Q: What does r2SCAN meta-GGA give for tetragonal MnPtPd2 [#123]?
A: The ΔEf is -0.43 eV/atom.

Q: What does DFT (PBEsol) give for BeCuGaTe3 [Cc]?
A: The average volume per atom is 25.1 Å3/atom.

Q: What does DFT-LDA give for C4H4N8 [P21/c]?
A: The electron effective mass m* is 1.63 m_0.

Task: estimate the MACE-MPA-0 (machine-learned potential) result for tetragonal HgCd6Te7 [#119].
Answer: isotropic shear modulus μ (Hill approximation) 12.16 GPa, Young's modulus (Voigt–Reuss–Hill average) 32.53 GPa, stiffness matrix element C11 54.05 GPa, stiffness matrix element C12 17.68 GPa, stiffness matrix element C13 28.93 GPa and stiffness matrix element C33 42.37 GPa

Task: estimate the r2SCAN+rVV10 result for rhombohedral In4BN4As [#160].
Answer: density 6.292 g cm⁻³, average nearest-neighbor distance 2.068 Å, unit cell dimension a 3.268 Å, lattice parameter c 51.43 Å and average distance from the In site to its first coordination shell 2.109 Å

Q: What does r2SCANh give for BaCaMnO4 [I4mm] (+1% uniaxial strain along [001])?
A: The net magnetic moment μ is 0.00 Bohr magnetons per atom.

Task: estimate the HSE06 hybrid DFT result for orthorhombic Rh3PtAl4 [#47].
Answer: mean density of states in a window of roughly ±0.2 eV centred on EF 0.214 states/eV per atom, isotropic shear modulus μ (Hill approximation) 106.5 GPa, Young's modulus (Voigt–Reuss–Hill average) 273.9 GPa, Hill-averaged Poisson ratio 0.286, polycrystalline P-wave velocity 6.128 km s⁻¹ and speed of sound (shear waves, polycrystal) 3.356 km s⁻¹

Task: estimate the PET-MAD-S 1.6 (machine-learned potential) result for Y5AgSe8 [I-4].
Answer: isotropic shear modulus μ (Hill approximation) 17.28 GPa, Young's modulus (Voigt–Reuss–Hill average) 46.86 GPa, stiffness matrix element C11 100.4 GPa, stiffness matrix element C12 16.23 GPa, stiffness matrix element C13 34.21 GPa and stiffness matrix element C33 124.2 GPa

Task: estimate the WC+SOC result for cubic MgPtNiIn [#216] (at a pressure of 2 GPa).
Answer: theoretical Eg 0.00 eV

Q: What does DFT (PBEsol) give for orthorhombic Ag3Cu3Sn2 [#47]?
A: The average volume per atom is 16.1 Å3/atom.

Task: estimate the optB88-vdW result for triclinic Cu2HgSiS2TeSe [#1] (remark: doubtful).
Answer: orientationally averaged effective hole mass (harmonic average) 0.713 m_0

Q: What does DFT (PBEsol) give for La4GeAsSe2 [Imma] (Imma order with 46% unlike pairs)?
A: The average volume per atom is 28.3 Å3/atom.

Q: What does DFT (PBEsol) give for orthorhombic MnCoNi6 [#25] ([001] axis strained uniaxially by +1.5%)?
A: The net magnetic moment μ is 1.05 Bohr magnetons per atom.

Task: estimate the AM05 result for CdY2Cu2 [P4/mbm] (on the lattice of MgY2Cu2).
Answer: mean density of states in a window of roughly ±0.2 eV centred on EF 0.968 states/eV per atom

Task: estimate the DFT (PBEsol) result for cubic TiFePb2O6 [#225].
Answer: mean density of states in a window of roughly ±0.2 eV centred on EF 0.330 states/eV per atom, spin polarisation in the vicinity of the Fermi level -98.53 % and maximum local spin moment 1.557 μB

Q: What does PET-OMAD-S (machine-learned potential) give for tetragonal Sn3Cd3Se5Te [#99]?
A: The average volume per atom is 25.1 Å3/atom.

Q: What does r2SCAN meta-GGA give for tetragonal CoPd2 [#139]?
A: The average volume per atom is 13.8 Å3/atom.

Q: What does PET-OMat-S (machine-learned potential) give for MgTiTe2 [P63/mmc] (remark: without LO-TO splitting)?
A: The maximum zone-center phonon frequency (no LO-TO splitting) is 241 cm-1.

Task: estimate the r2SCAN meta-GGA result for tetragonal AgNi2VS4 [#111] (under biaxial strain of +2% in the (001) plane).
Answer: mean density of states in a window of roughly ±0.2 eV centred on EF 0.477 states/eV per atom, spin polarisation in the vicinity of the Fermi level -94.65 % and maximum local spin moment 0.735 μB

Task: estimate the DFT-LDA result for hexagonal NbMoC2 [#187] (remark: doubtful: it includes the strain energy of another functional's geometry).
Answer: energy relative to the ordered P-62m structure -19.52 meV per atom

Q: What does TPSS give for cubic TiAuF6 [#225] (lattice fixed to that of HfAuF6)?
A: The mean density of states in a window of roughly ±0.2 eV centred on EF is 0.731 states/eV per atom.

Task: estimate the EAM (force field) result for tetragonal WPd4 [#87].
Answer: isotropic shear modulus μ (Hill approximation) 35.33 GPa, Young's modulus (Voigt–Reuss–Hill average) 98.69 GPa, stiffness matrix element C11 197.1 GPa, stiffness matrix element C12 135.5 GPa, stiffness matrix element C13 147.6 GPa and stiffness matrix element C33 177.7 GPa

Q: What does SevenNet-0 (machine-learned potential) give for orthorhombic Sr2CdF6 [#64]?
A: The average volume per atom is 16.1 Å3/atom.

Task: estimate the DFT (PBEsol) result for rhombohedral ordered In0.2Ga0.2Al0.6P [#160] (under biaxial strain of +1.2% in the (0001) plane).
Answer: average volume per atom 21.7 Å3/atom

Task: estimate the DFT-LDA result for Ni2AlB2 [Cmmm] (remark: doubtful: it includes the strain energy of another functional's geometry).
Answer: ΔEf -0.27 eV/atom

Task: estimate the DFT (PBEsol) result for orthorhombic TaNb11 [#71].
Answer: mean density of states in a window of roughly ±0.4 eV centred on EF 1.412 states/eV per atom

Task: estimate the MACE-MPA-0 (machine-learned potential) result for zinc-blende SrO [F-43m].
Answer: isotropic shear modulus μ (Hill approximation) 15.13 GPa, Young's modulus (Voigt–Reuss–Hill average) 41.84 GPa, energy relative to the rock-salt phase 138.9 meV per atom, Hill-averaged Poisson ratio 0.383, polycrystalline P-wave velocity 4.587 km s⁻¹ and speed of sound (shear waves, polycrystal) 1.998 km s⁻¹
In the lab, SrO (Fm-3m) shows a shear modulus of 58.7 GPa (300 K, Hill average of single-crystal elastic constants), a Young's modulus of 142.3 GPa (300 K, Hill average of single-crystal elastic constants) and a transverse speed of sound of 3.43 km/s (300 K, Hill average of single-crystal elastic constants). In the lab, SrO (phase not stated) shows a Poisson's ratio of 0.208 (160 K, Hill average of single-crystal elastic constants). In the lab, SrO (rock salt, Fm-3m) shows a longitudinal speed of sound of 5.771 km/s (single crystal, 298 K, Hill average from single-crystal constants, ultrasonic pulse).

Q: What does SevenNet-0+D3(BJ) (machine-learned potential) give for rhombohedral MgSbSe3 [#148]?
A: The ΔEf is -0.49 eV/atom.

Task: estimate the HSE06 hybrid DFT result for rhombohedral Sc2MoS [#166].
Answer: mean density of states in a window of roughly ±0.2 eV centred on EF 0.407 states/eV per atom, spin polarisation in the vicinity of the Fermi level 10.43 % and maximum local spin moment 0.892 μB

Q: What does AM05 give for KAgC2N2 [R-3m] (-2% uniaxial strain along [1-100]) (remark: doubtful)?
A: The electron effective mass m* is 0.84 m_0.

Q: What does optB88-vdW give for tetragonal LuNb2Al4 [#139]?
A: The mean density of states in a window of roughly ±0.2 eV centred on EF is 0.490 states/eV per atom.

Q: What does DFT (PBEsol) give for orthorhombic Y3NbO7 [#63] (under biaxial strain of +1.6% in the (001) plane)?
A: The orientationally averaged effective hole mass (harmonic average) is 2.005 m_0, the strain energy Es is 5.619 meV per atom and the average in-plane normal stress (+ tensile, − compressive) is 4.280 GPa.